Calculated properties

With rev-vdW-DF2, we obtain for H atom transfer from adsorbed SiHF to the Si-terminated Mo3Si(110) surface, leaving SiF* a Si–H distance in the transition state, breaking bond of 2.45 Å, an imaginary frequency of the transition state (magnitude, rigid slab) of 434 cm⁻¹, a net Bader charge of the adsorbate at the transition state of -0.38 e and a zero-point energy contribution to the forward activation barrier of -0.07 eV.

With r2SCAN-D4//ωB97X-D3(BJ), we obtain for the process SiF3O(g) + e⁻ → SiF3(g) + O⁺(g) + 2e⁻ (remark: not checked against measurements) a thermodynamic threshold energy at 0 K of 18.62 eV.

Calculations on an individual Ru adatom on Ru(0001) with a 25% monolayer coverage of O with PBEsol (remark: not checked against measurements; the adatom is metastable, as it's lower once it enters or rearranges the surface; the added element's arrangement is assumed) yield a lowest-barrier direction's hop activation energy of 0.773 eV.

Calculations on Si(100)-(2×1) with one Cl on each dimer atom and adsorbed SF6 (0.85 intact molecules per nm²) with r2SCAN+rVV10 (remark: not checked against measurements) yield a ΔE_ads (negative means binding) of -0.19 eV.

With CCSD(T)//ωB97X-D3(BJ), we obtain for the gas-phase ion-pair formation e⁻ + MoO2HCl → MoO2H⁺ (rearranged) + Cl⁻ + e⁻ (remark: not checked against measurements; some of this molecule's thresholds have a large triples correction) a thermodynamic threshold energy at 0 K of 9.16 eV.

With HSE06, we obtain for the complex formed by C substituting for Al and an Al vacancy defect in sapphire (aluminum(III) oxide) (charge 0, spin 1, about C1 symmetry, nucleus: Al with 6 O at 1.84 to 1.98 Å, 1.87 Å from the atom with the most spin) (remark: the ground state is unsure) a ²⁷Al quadrupolar coupling constant of -2.83 MHz, an electric field gradient asymmetry parameter of 0.46, a Voronoi spin population of the atom of -0.008 electrons, a s-projected spin magnetization within the atom's PAW sphere of -0.003 electrons, a spin-up minus spin-down p occupation in the atom's PAW sphere of -0.005 electrons and a d contribution to the site's PAW-sphere spin magnetisation of -0.001 electrons.

Calculations on As substituting for Ca in cubic calcium difluoride with G₀W₀@r2SCAN + r2SCAN relaxation energies (remark: the host's gap may be too narrow; not converged with the cell's size; not checked against measurements) yield a (1+/0) level relative to the valence band maximum of 7.20 eV and a (0/1−) level relative to the valence band maximum of 7.76 eV.

Calculations on the aqueous cleavage of the Si-O bond of Si(OH)-O at a corner of the prism Si6O9, on the edge between its two triangles, whose other corners bear H (a cluster model of SiO2) by HF (3 further explicit waters, etchant at 1 mol/L, associative path) with ωB97M-V/SMD//B3LYP-D4 (remark: this method missed its lab check) yield a ΔG‡ at 25 °C (maximum rise in G from the reactants or any prior minimum) of 60.2 kJ mol⁻¹, a base-10 logarithm of the per-bond Eyring rate in s⁻¹ at 25 °C and an etchant concentration of 1 mol L⁻¹ of 2.2 and a decimal logarithm of the second-order Eyring rate coefficient per bond in dm³ mol⁻¹ s⁻¹ at 25 °C and infinite dilution of 2.2.

With optB88-vdW//rev-vdW-DF2, we obtain for an adlayer of SiCl on Si/Ti-terminated C54-TiSi2(131) (axes a < b < c) (1.11 nm² cell) (remark: not checked against measurements) a coverage-dependent average formation energy per adsorbate, θ = 3.6 nm⁻², relative to SiH4, HCl and H2 in the gas phase of -1.68 eV, a coverage-dependent average formation energy per adsorbate, θ = 5.4 nm⁻², relative to SiH4, HCl and H2 in the gas phase of -1.53 eV, a coverage-dependent average formation energy per adsorbate, θ = 7.2 nm⁻², relative to SiH4, HCl and H2 in the gas phase of -1.42 eV, a coverage-dependent average formation energy per adsorbate, θ = 9.0 nm⁻², relative to SiH4, HCl and H2 in the gas phase of -1.27 eV and a coverage-dependent average formation energy per adsorbate, θ = 10.0 nm⁻², relative to SiH4, HCl and H2 in the gas phase of -1.14 eV.

With r2SCAN, we obtain for an O atom (bonded to 2 In and 1 Ga at 1.82 to 2.13 Å) in amorphous In-Ga-Zn-O (In:Ga:Zn = 2:1:1) (defect-free quenched configuration #3) (remark: such values missed their lab check; a learned potential made the glass) a ¹⁷O quadrupolar coupling constant C_Q of 6.16 MHz and a quadrupolar asymmetry parameter ηQ of 0.39.

Calculations on an O atom (neighbours Zn at 1.83 Å (which has 3 O), Zn at 1.90 Å (4 O), Zn at 1.94 Å (4 O); 2.76 Å from the defect) at an O vacancy holding one H (charge +1; as H on metal; the missing O was bonded to 1 Ga and 2 Zn; nearest metals Ga at 1.9 Å, Zn at 2.0 Å, Zn at 2.6 Å, Zn at 2.8 Å and Zn at 2.9 Å) in amorphous Ga-Zn mixed oxide with a molar Ga-to-Zn ratio of 1:5 with r2SCAN (remark: such values missed their lab check; a learned potential made the glass; includes a lasting rearrangement of the glass) yield a ¹⁷O quadrupolar coupling constant C_Q of 4.30 MHz and a quadrupolar asymmetry parameter ηQ of 0.58.

With PBEsol + SOC + Landauer transport, we obtain for S at the grain boundary of a Σ7 (321)[-111] symmetric tilt bicrystal of fcc Ir (dopant on Ir site, 3.62 dopant atoms/nm²) (remark: the same calculation in r2SCAN missed its lab check on pure metals' clean boundaries; the solute changed the boundary's structure; may not be converged) a segregation-induced change in GB specific resistance of 0.031 fΩ m², a resistance–area product (RA) of 0.773 fΩ m², a mean electron reflectivity of 59.6 % and a ballistic Landauer conductance per unit area of 0.7710 ×10¹⁵ S/m².